Calculated properties

## hexagonal platinum tin antimonide (Pt₂SnSb) (P6̄m2)
r2SCAN results
bulk modulus B: 144 GPa

## FeRh2S4 (Fd-3m)
r²SCAN+rVV10 results
bulk modulus B: 109 GPa

## orthorhombic OsSiS (Pmn2₁)
r²SCAN+rVV10 results
bulk modulus B: 194 GPa

## Cs2LiAlAs2 (P-4m2)
r²SCAN+rVV10 results
bulk modulus B: 25 GPa

## tetragonal strontium oxyorthosilicate (P4/ncc)
r2SCAN results
bulk modulus B: 63 GPa

## monoclinic titanium sulfide (Ti₁₇S₁₈) (C2)
r2SCAN results
bulk modulus B: 135 GPa

## orthorhombic palladium tin telluride (PdSnTe₃) (Pnma)
r²SCAN+rVV10 results
bulk modulus B: 35 GPa

## orthorhombic Cu₂Al₂Te₃Se (Pmn2₁)
r²SCAN+rVV10 results
bulk modulus B: 62 GPa

## trigonal intermetallic FeCo₈ (P3̄1m)
r2SCAN results
bulk modulus B: 208 GPa

## orthorhombic strontium zinc oxide (SrZn₃O₄) (Cmc2₁)
r²SCAN+rVV10 results
bulk modulus B: 123 GPa

## Bi2Ni6O9 (P-3)
r²SCAN+U results
bulk modulus B: 30 GPa

## ScZr2V3N3 (P4/mmm)
r2SCAN results
bulk modulus B: 203 GPa

## monoclinic Sc₅As₄S₂ (C2/m)
r2SCAN results
bulk modulus B: 74 GPa

## monoclinic Cs₂In₂Sb₂As (P2₁/c)
PBEsol results
bulk modulus B: 18 GPa

## MgCd2ZnTe4 (I-4)
r2SCAN results
bulk modulus B: 42 GPa

## monoclinic HfZrO₂Se₂ (P2₁)
r2SCAN results
bulk modulus B: 137 GPa

## orthorhombic La₂ReO₄Cl₂ (Cmmm)
r²SCAN+rVV10 results
bulk modulus B: 72 GPa

## Ca3HfSnO7 (Cc)
r2SCAN results
bulk modulus B: 148 GPa

## Li2GdSiN3 (C2/m)
r²SCAN+rVV10 results
bulk modulus B: 81 GPa

## triclinic Na₄Fe₅Ge₇O₂₄ (P1)
r²SCAN+U results
bulk modulus B: 83 GPa

## pyrite FeS2 (Pa-3)
r2SCAN results
bulk modulus B: 155 GPa
measured: bulk modulus 147.5 GPa (pyrite)

## monoclinic potassium scandium sulfide (K₄Sc₁₄S₂₁) (Cm)
r2SCAN results
bulk modulus B: 46 GPa

## orthorhombic B₅C₂N₅ (Pmma)
r2SCAN results
bulk modulus B: 131 GPa

## Zr3MnPd12 (P4/mmm)
r2SCAN results
bulk modulus B: 177 GPa

## AgTa4S8 (P63mc)
r2SCAN results
bulk modulus B: 54 GPa

## rhombohedral intermetallic LiPt (R3̄m)
r2SCAN results
bulk modulus B: 126 GPa

## orthorhombic hafnium iron arsenide (HfFeAs) (Pnma)
r2SCAN results
bulk modulus B: 146 GPa

## rhombohedral potassium barium lead chloride (KBa₃Pb₃Cl₁₃) (R3)
r2SCAN results
bulk modulus B: 25 GPa

## orthorhombic intermetallic Ba₅Au₆ (Cmmm)
r2SCAN results
bulk modulus B: 36 GPa

## Bi4Ti3O12 (I-43d)
r2SCAN results
bulk modulus B: 43 GPa

## tetragonal copper tin arsenide (CuSn₂As₃) (I4̄m2)
r²SCAN+rVV10 results
bulk modulus B: 64 GPa

## Bi2CrO4(SeO4)2 (C2/c)
r²SCAN+rVV10 results
bulk modulus B: 21 GPa